DFT results

Within LDA, a neutral missing oxygen atom (site 2 of 2) in ordered Ga₁.₅Al₀.₅O₃ (space group R3, No. 146) (vs. pure elements, 40 atoms/cell) (remark: doubtful: it includes the strain energy of another functional's geometry) is found to have an energy of formation of 5.86 eV.

Within BLYP, Cu3Ru (space group Pm-3m) is found to have a N(E) within ~0.4 eV of E_F of 0.960 states/eV per atom.

Within PBEsol, the (0001) surface of NbCo3 (space group P63/mmc) (8.3 Å film) is found to have a N(E) within ~0.2 eV of E_F of 1.892 states/eV per atom.

Within PBEsol, the (110) surface of HfZrN2 (space group P4/mmm) (4.6 Å film) is found to have a N(E) within ~0.2 eV of E_F of 0.620 states/eV per atom.

The (10-10) surface plane of AgRhO₂ (space group P6₃/mmc, No. 194) (slab thickness = 13.2 Å) was studied in PW91 (remark: doubtful: it includes the strain energy of another functional's geometry), where its surface energy equals 1.05 J/m2.

Measurements on Sb2S3 (Pnma) find a band gap of 1.62 eV. Sb₂S₃ (space group C2/m, No. 12) was studied in HSE06@PBE, where its theoretical bandgap energy equals 1.40 eV.

Within GLLB-SC, InAlPAs (space group Pm, No. 6) is found to have a theoretical bandgap energy of 1.95 eV.

Within PBE, CsKH₂F₄ (space group I422, No. 97) (remark: doubtful: it includes the strain energy of another functional's geometry) is found to have a mixing energy relative to CsHF₂ and KHF₂ in the I4/mcm structure of 18.90 meV per atom.

The (001) surface plane of Ti₂Pd₃ (space group Cmcm, No. 63) (slab thickness = 4.6 Å) was studied in PBEsol, where its average distance from each atom to its closest neighbor equals 2.507 angstrom, its height difference between the highest and lowest nuclei in the film equals 2.232 angstrom and its closest atom–atom distance equals 2.494 angstrom.

Within PBEsol, Mg₃H₂Cl₄ (space group I4/mmm, No. 139) is found to have a static k value of 8.8.

Within HSE06, the (11-20) surface of K4BePAs (space group R3m) (5.7 Å film) is found to have a theoretical E_g^dir of 0.929 eV.

Within PBEsol, silicon-site arsenic (10-fold site) in CoCuSi₄ (space group R-3m, No. 166) (+4.5% biaxial strain in the (0001) plane (cubic {111}), 1 in 16 substituted) is found to have a N(E) within ~0.4 eV of E_F of 0.340 states/eV per atom.